First-principles data

Formula & Space group & Method & Result \\
\hline
InSiAs & Imm2 & r²SCAN+SOC & valence split off energy 0.25 eV; valence spin splitting 0.00 meV; valence spin splitting coefficient α 0.16 eV Å; conduction spin splitting 0.00 meV \\
CaAgSn2 & Cmcm, orthorhombic & r²SCAN & states at the Fermi level 0.36 per eV per atom \\
EuP5O14 & P21/c, monoclinic & r²SCAN & electrons per atom (filled shells, Eu 5d) 1.1; band centre from the valence band top (filled shells, Eu 5d) -3.68 eV; electrons per atom (filled shells, Eu 4f) 6.1; band centre from the valence band top (filled shells, Eu 4f) -0.86 eV; electrons per atom (filled shells, P 3p) 1.1; band centre from the valence band top (filled shells, P 3p) -5.98 eV \\
RbNaMoF6 & P-31c & r²SCAN+U & electrons per atom (filled shells, Rb 4p) 6.0; band centre from the valence band top (filled shells, Rb 4p) -8.96 eV; electrons per atom (filled shells, Mo 4d) 3.4; band centre from the valence band top (filled shells, Mo 4d) -3.84 eV; electrons per atom (filled shells, F 2p) 5.6; band centre from the valence band top (filled shells, F 2p) -4.08 eV \\
Pa2I8Cl & C2/m, monoclinic & r²SCAN+rVV10 & mean Bader charge (Pa) 2.15 e; mean Bader charge (I) -0.46 e; mean Bader charge (Cl) -0.66 e \\
CmZnAsO & P4/nmm, tetragonal & r²SCAN & electrons per atom (filled shells, Cm 6d) 1.4; band centre from the valence band top (filled shells, Cm 6d) -4.39 eV; electrons per atom (filled shells, Cm 5f) 7.1; band centre from the valence band top (filled shells, Cm 5f) -2.76 eV; electrons per atom (filled shells, Zn 3d) 10; band centre from the valence band top (filled shells, Zn 3d) -7.49 eV \\
Na5AuO2Se & P4/mmm, tetragonal & r²SCAN & mean Bader charge (Na) 0.85 e; mean Bader charge (Au) 0.04 e; mean Bader charge (O) -1.31 e; mean Bader charge (Se) -1.64 e \\
RbMgCrF6 & Imma, orthorhombic & r²SCAN+U & nearest neighbours (Cr–F) 1.89 Å; nearest neighbours (Mg–F) 1.94 Å; nearest neighbours (Rb–F) 2.91 Å \\